Within hybrid DFT (HSE06), InGaAlTe4 [No. 82] is found to have a mean density of states in a window of roughly ±0.4 eV centred on EF of 0.244 states/eV per atom.
Ta4WMo3 [Pmmm] was studied in DFT (PBEsol), where its mean density of states in a window of roughly ±0.4 eV centred on EF equals 0.759 states/eV per atom.
A neutral vacant Te site (Vac_Te) (site 1 of 6) in WMo3S2Te6 [No. 6] (24-atom cell) was studied in rVV10, where its mean density of states in a window of roughly ±0.4 eV centred on EF equals 0.462 states/eV per atom.
Within r2SCAN+SOC, neutral antisite Ag on the Pt sublattice (Ag_Pt) (site 3 of 3) in Pt5AgZn4 [No. 123] (40-atom cell) is found to have a mean density of states in a window of roughly ±0.4 eV centred on EF of 0.242 states/eV per atom.
Within DFT (r2SCAN), neutral antisite Al on the Ta sublattice (Al_Ta) in HfTaAl4 [No. 216] (24-atom cell) is found to have a mean density of states in a window of roughly ±0.4 eV centred on EF of 0.425 states/eV per atom.
A neutral B interstitial in MnFe5Co2 [I4/mmm] (32-atom cell) was studied in DFT (r2SCAN), where its mean density of states in a window of roughly ±0.4 eV centred on EF equals 0.593 states/eV per atom, its spin polarization P close to the Fermi level equals -36.79 %, its total magnetic moment per cell equals 78.75 Bohr magnetons and its maximum site-projected spin moment equals 3.126 Bohr magnetons.
Within r2SCAN+SOC, Pb substituting for Bi in Ti6ZnBi [P-6m2] (1 in 6) (remark: doubtful: the average over energy may be far from the value at the Fermi level itself, and can even change the other way) is found to have a mean density of states in a window of roughly ±0.4 eV centred on EF of 1.083 states/eV per atom.
Within DFT (r2SCAN), Mn substituting for Ni in ZrNiInSe3 [Cmcm] (1 in 6) (remark: doubtful: the cells may differ in a second way, such as a distortion that only some of them made, so their differences needn't come from the stated change) is found to have a mean density of states in a window of roughly ±0.4 eV centred on EF of 0.320 states/eV per atom.
Within hybrid DFT (HSE06), Si incorporated on the As sublattice (Si_As) in LuPtAs [No. 194] (25% Si) is found to have a mean density of states in a window of roughly ±0.4 eV centred on EF of 0.279 states/eV per atom.
Neutral C at an interstitial site (C_i) in Ca3Cu4 [No. 148] (28-atom cell) was studied in DFT (r2SCAN), where its mean density of states in a window of roughly ±0.4 eV centred on EF equals 0.444 states/eV per atom.
Sc3NbO [No. 166] was studied in hybrid DFT (HSE06), where its mean density of states in a window of roughly ±0.4 eV centred on EF equals 0.802 states/eV per atom.
Pt substituting for Pd (site 1 of 2) in Pd2In [Pnma] (1 in 16) was studied in optPBE-vdW, where its mean density of states in a window of roughly ±0.4 eV centred on EF equals 0.384 states/eV per atom.